Hf(OEt)4 adsorbed on α-cristobalite SiO2(101) with 4.9 single silanols per nm², coverage 0.61 per nm², reacted: HfC8H21O4 (with H from the surface, on O); HSE06-D3//r²SCAN+rVV10 (remark: the same calculation in r2SCAN+rVV10 missed its lab check; counts from the monomer, though the vapour can be largely dimers; other products may be lower); reactive adsorption energy relative to the gas-phase molecule (negative = exothermic): -2.16 eV